compound & case & functional & remark & result \\
\hline
clean Al(111) & Pt atom (in C3H9Pt; bonded to 3 C, and to 4 Al of the surface) of reacted Pt(MeCp)Me3 (split into C3H9Pt (on Al) and C6H7 (on Al)), adsorbed at an areal density of 0.91/nm² & r²SCAN ΔSCF on r²SCAN+rVV10 geometries & its lab check passed, but had no case like this; its calibration, in a metal, may not carry over; other products may be lower; less sure for a transition metal in a compound & core-level Pt 4f7/2 binding energy (from the Fermi level, calibrated to one measured line) 72.89 eV \\
Pt(111)-(2×2) with 0.25 ML of O in fcc sites & surface Pt atom (bonded to 9 Pt, and to C of the adsorbate; 1.0 Å below the adsorbate-free surface's top heavy atom; one of 2 alike) beside the adsorbed product of the step Ru(dmbd)(CO)3 → C9H9O3Ru* + H* (Ru(dmbd)(CO)3 dissociates at a C-H bond of one of the diene's methyls; dmbd = 2,3-dimethylbutadiene), adsorbed at an areal density of 0.94/nm² & PBEsol ΔSCF on r²SCAN+rVV10 geometries & its lab check passed, but had no case like this; the program warned about the relaxation's electronic state; the product may have lower forms & core-level Pt 4f7/2 binding energy (from the Fermi level, calibrated to one measured line) 71.26 eV; core-level Pt 4f7/2 binding-energy shift (relative to the substrate's own line) 0.19 eV \\